First-principles data

dimerized Si(100) (2×1) carrying 0.8 Cl atoms/nm² on former H sites of an adlayer of one H per dimer atom, recoil ejection of SiCl from the surface, SiCl with 3 Si-Si bonds to the surface given 9.692 eV of translational energy straight out along the normal, its Si starting 1.94 Å under the highest atom, single run in a 1.18 nm² cell at 0 K; r2SCAN molecular dynamics; force pulling the SiCl back (at 116.77 fs) 0.67 eV/Å; force pulling the SiCl back (at 149.77 fs) 0.39 eV/Å